{"formula": "Ti2VPdN", "sg": "P4/mmm", "xc": "r²SCAN", "⟨q_Bader⟩(Ti) [e]": 1.48, "⟨q_Bader⟩(V) [e]": 1.00, "⟨q_Bader⟩(Pd) [e]": -1.97, "⟨q_Bader⟩(N) [e]": -1.98}
{"formula": "lithium iodide", "sg": "P63/mmc", "xc": "r2SCAN+rVV10", "⟨q_Bader⟩(Li) [e]": 0.91, "⟨q_Bader⟩(I) [e]": -0.91}
{"formula": "Sr3Mn2O6", "sg": "I4/mmm", "xc": "r2SCAN+U", "⟨q_Bader⟩(Sr) [e]": 1.58, "⟨q_Bader⟩(Mn) [e]": 1.72, "⟨q_Bader⟩(O) [e]": -1.36}
{"formula": "Ba3TeS2", "sg": "Immm", "xc": "r2SCAN+rVV10", "⟨q_Bader⟩(Ba) [e]": 1.44, "⟨q_Bader⟩(Te) [e]": -1.38, "⟨q_Bader⟩(S) [e]": -1.48}
{"formula": "Mg2CrTa2O8", "sg": "P-1", "xc": "r2SCAN+U", "⟨q_Bader⟩(Mg) [e]": 1.76, "⟨q_Bader⟩(Cr) [e]": 1.57, "⟨q_Bader⟩(Ta) [e]": 2.97, "⟨q_Bader⟩(O) [e]": -1.38}
{"formula": "Ba3U2VO9", "sg": "P-3m1", "xc": "r2SCAN+U", "⟨q_Bader⟩(Ba) [e]": 1.59, "⟨q_Bader⟩(U) [e]": 2.71, "⟨q_Bader⟩(V) [e]": 1.64, "⟨q_Bader⟩(O) [e]": -1.31}
{"formula": "Rb3NdDy2S6", "sg": "C2/m", "xc": "r2SCAN+rVV10", "⟨q_Bader⟩(Rb) [e]": 0.80, "⟨q_Bader⟩(Nd) [e]": 1.96, "⟨q_Bader⟩(Dy) [e]": 1.97, "⟨q_Bader⟩(S) [e]": -1.38}
{"formula": "Li5MgAu6", "sg": "P2/m", "xc": "r²SCAN", "⟨q_Bader⟩(Li) [e]": 0.86, "⟨q_Bader⟩(Mg) [e]": 1.62, "⟨q_Bader⟩(Au) [e]": -0.99}
{"formula": "Ba2Ta3WO12", "sg": "R-3m", "xc": "r2SCAN+U", "⟨q_Bader⟩(Ba) [e]": 1.68, "⟨q_Bader⟩(Ta) [e]": 3.06, "⟨q_Bader⟩(W) [e]": 2.96, "⟨q_Bader⟩(O) [e]": -1.29}
{"formula": "Fe3PtAl4", "sg": "Pmmm", "xc": "r²SCAN", "⟨q_Bader⟩(Fe) [e]": -1.19, "⟨q_Bader⟩(Pt) [e]": -3.01, "⟨q_Bader⟩(Al) [e]": 1.64}
{"formula": "Eu3TiO6", "sg": "Cmc21", "xc": "r²SCAN", "⟨q_Bader⟩(Eu) [e]": 1.94, "⟨q_Bader⟩(Ti) [e]": 2.17, "⟨q_Bader⟩(O) [e]": -1.33}
{"formula": "Y2Ta4In3C3", "sg": "C2/c", "xc": "r²SCAN", "⟨q_Bader⟩(Y) [e]": 1.65, "⟨q_Bader⟩(Ta) [e]": 1.28, "⟨q_Bader⟩(In) [e]": -0.78, "⟨q_Bader⟩(C) [e]": -2.03}
{"formula": "Sr3Pd2Au2Ge4", "sg": "Immm", "xc": "r²SCAN", "⟨q_Bader⟩(Sr) [e]": 1.44, "⟨q_Bader⟩(Pd) [e]": -0.61, "⟨q_Bader⟩(Au) [e]": -1.04, "⟨q_Bader⟩(Ge) [e]": -0.25}
{"formula": "Na2MnScS4", "sg": "P2/m", "xc": "r²SCAN", "⟨q_Bader⟩(Na) [e]": 0.86, "⟨q_Bader⟩(Mn) [e]": 1.37, "⟨q_Bader⟩(Sc) [e]": 1.88, "⟨q_Bader⟩(S) [e]": -1.24}
{"formula": "NH4Zn(HPO4)(H2PO4)", "sg": "P21/c", "xc": "r2SCAN+rVV10", "⟨q_Bader⟩(N) [e]": -1.16, "⟨q_Bader⟩(H) [e]": 0.58, "⟨q_Bader⟩(Zn) [e]": 1.41, "⟨q_Bader⟩(P) [e]": 3.88, "⟨q_Bader⟩(O) [e]": -1.51}
{"formula": "orthorhombic zirconium ruthenium phosphide", "xc": "r²SCAN", "⟨q_Bader⟩(Zr) [e]": 1.62, "⟨q_Bader⟩(Ru) [e]": -0.57, "⟨q_Bader⟩(P) [e]": -1.05}
{"formula": "BaRuOF4", "sg": "Pbcm", "xc": "r²SCAN", "⟨q_Bader⟩(Ba) [e]": 1.76, "⟨q_Bader⟩(Ru) [e]": 2.02, "⟨q_Bader⟩(O) [e]": -0.92, "⟨q_Bader⟩(F) [e]": -0.71}
{"formula": "K2SnS2", "sg": "P21/c", "xc": "r2SCAN+rVV10", "⟨q_Bader⟩(K) [e]": 0.80, "⟨q_Bader⟩(Sn) [e]": 0.83, "⟨q_Bader⟩(S) [e]": -1.22}
{"formula": "YRh2B", "sg": "Cmcm", "xc": "r²SCAN", "⟨q_Bader⟩(Y) [e]": 1.76, "⟨q_Bader⟩(Rh) [e]": -0.86, "⟨q_Bader⟩(B) [e]": -0.03}
{"formula": "MgNiSi2", "sg": "P21/m", "xc": "r²SCAN", "⟨q_Bader⟩(Mg) [e]": 1.63, "⟨q_Bader⟩(Ni) [e]": -1.09, "⟨q_Bader⟩(Si) [e]": -0.27}
{"formula": "NdPt2Si2", "sg": "P4/nmm", "xc": "r²SCAN", "⟨q_Bader⟩(Nd) [e]": 1.66, "⟨q_Bader⟩(Pt) [e]": -1.68, "⟨q_Bader⟩(Si) [e]": 0.85}
{"formula": "Co2AuTe4", "sg": "Fd-3m", "xc": "r²SCAN", "⟨q_Bader⟩(Co) [e]": 0.16, "⟨q_Bader⟩(Au) [e]": -0.31, "⟨q_Bader⟩(Te) [e]": 0.00}
{"formula": "Ra2GdNpO6", "sg": "Fm-3m", "xc": "r2SCAN+U", "⟨q_Bader⟩(Ra) [e]": 1.62, "⟨q_Bader⟩(Gd) [e]": 2.12, "⟨q_Bader⟩(Np) [e]": 2.64, "⟨q_Bader⟩(O) [e]": -1.33}
{"formula": "η-Ti3Cu3O", "xc": "r²SCAN", "⟨q_Bader⟩(Ti) [e]": 1.26, "⟨q_Bader⟩(Cu) [e]": -0.76, "⟨q_Bader⟩(O) [e]": -1.50}